Simulation summary

Task: estimate the vdW-DF3-opt2 result for GaAs (Pnma).
Answer: theoretical density 4.40 g/cm3 and formation energy ΔE_cp relative to the most competing phases 191 meV/atom
In the lab, GaAs (cubic, F-43m) shows a density of 5307 kg/m³ (single crystal).

Task: estimate the r2SCAN+rVV10 result for Cs2CaH4 (I4/mmm).
Answer: theoretical density 3.24 g/cm3, formation energy ΔE_cp relative to the most competing phases -3 meV/atom and E_coh 2.35 eV per atom